crystal  symmetry  functional  remark  harmonic mean of the directional hole effective masses [m_e]
NaMnH$_{3}$  Pm-3m  GGA-PBEsol  not the ground state; doubtful: the gap is so narrow that the bands may be inverted  0.539